Simulation summary

r2SCAN gives Fe3Ni12Cu (P4/mmm) a formation energy of -0.09 eV/atom.